Simulation summary

Formula & Case & Method & Remark & Result \\
\hline
reaction Ru(EtCp)2* → Ru(EtCp)* + (EtCp)* on Ru(0001) precovered with 3.8 NH per nm² & A = 1.59 nm² & harmonic transition-state theory on rev-vdW-DF2 & this method missed its lab check on clean surfaces' barriers; a lower path, on which other bonds change too, may exist; the path may rise further; only an estimate, as no saddle converged; may be too fast, as any rise to the separated fragments isn't counted & log10 of the forward rate constant in s⁻¹ (200 °C) -5.9; log10 of the forward rate constant in s⁻¹ (300 °C) -2.5; log10 of the forward rate constant in s⁻¹ (400 °C) 0.0; log10 of the reaction probability per collision from the gas (300 °C, if the layer doesn't block it) -11.6 \\
reaction MoCp(CO)(NO)* → Mo(CO)(NO)* + (Cp)* on Mo(321) & - & harmonic transition-state theory on RPBE//rev-vdW-DF2 & the barrier may be too low, as DFT didn't follow the whole path; the saddle is mainly another motion than the bond's breaking & log10 of the forward rate constant in s⁻¹ (200 °C) 11.2; log10 of the forward rate constant in s⁻¹ (300 °C) 11.5; log10 of the forward rate constant in s⁻¹ (400 °C) 11.7; log10 of the backward rate constant in s⁻¹ (300 °C, per site at unit coverages) 2.8 \\